First-principles data

| Formula | System | Method | Shortest interfacial C–Ru bond, adsorbate C to surface Ru [angstrom] | Length of the longest C-C bond within the adsorbed species [angstrom] | Largest Ru-C bond length inside the adsorbate [angstrom] |
|---|---|---|---|---|---|
| Ru(PhEt)(chd) adsorbed on Ru(0001) precovered with 7.5 CO per nm² | 1.59 nm² cell, PhEt: ethylbenzene, chd: 1,3-cyclohexadiene | rev-vdW-DF2 | 2.23 | 1.54 | 2.33 |